First-principles data

| Crystal | Symmetry | Method | Calculated energy gap [eV] |
|---|---|---|---|
| ordered Hf₀.₅Zr₀.₅O₂ | I4₁/a | HSE06 | 6.0 |
| PbAc₂NiO₆ | C2/m | HSE06 | 2.3 |
| Ca11MgSb9 | Iba2 | HSE06 | 0.0 |
| AgAl3As2Te2 | P-4m2 | GW (G₀W₀@r²SCAN) | 1.9 |
| V3O4F2 | C2/m | HSE06 | 1.9 |
| Mg₂GeSiN₄ | Pmn2₁ | GW (G₀W₀@r²SCAN) | 4.6 |
| Ba₃RuO₆ | P2₁/c | HSE06 | 1.4 |
| Hg₃SnTe₂F₆ | C2/m | HSE06 | 3.2 |
| RbZnO | Immm | HSE06 | 1.9 |
| Na₂Y₂NpSe₆ | C2/m | HSE06 | 2.5 |
| KGdP₄O₁₂ | C2/c | HSE06 | 7.4 |
| CaP₂N₄ | Cc | HSE06 | 5.0 |
| CsMnZrS₃ | Cmcm | HSE06 | 0.0 |
| Ti₂OsPdSb₂ | I4̄2d | r²SCAN | 0.8 |
| Sr₃Mg₆Zn₅ | Pmmn | r²SCAN | 0.0 |
| Ba₃Ga₃NbSi₂O₁₄ | P321 | r²SCAN | 4.1 |
| IrTe₂Br | R3m | r²SCAN+rVV10 | 0.5 |
| Cs₂NaIrF₆ | Fm3̄m | HSE06 | 4.5 |
| Y₆Al₃O | Cmc2₁ | r²SCAN | 0.0 |
| BaPtTaO6 | P312 | HSE06 | 1.0 |
| margarosanite (Ca₂PbSi₃O₉) | - | HSE06 | 5.8 |
| NaBaIrH₆ | F4̄3m | HSE06 | 4.5 |
| KGaUBr₆ | P3̄1c | HSE06 | 2.6 |
| La₄N₂Te₃ | Pnma | r²SCAN+rVV10 | 1.1 |